N on O's site with added H near the interface of amorphous SiO2 on amorphous InGaZnO4, 6.3 Å into the amorphous InGaZnO4 from interface 2 by HISS (remark: one site in one model; includes a wider rearrangement of the stack; an unsure charge correction; its depth differs with its charge; the passivant doesn't stay bonded at the defect; not checked against measurements) => binding energy with respect to atomic H (positive = exothermic binding), q = +5 → +5 3.77 eV, binding energy with respect to atomic H (positive = exothermic binding), q = +4 → +4 3.43 eV, energy required to remove the H atom to a free atom, with the Fermi level at the VBM of amorphous InGaZnO4 6.23 eV, E_b(H) at E_F = midgap of a-InGaZnO4 (vs. free H atom, E_b > 0 means bound) 4.45 eV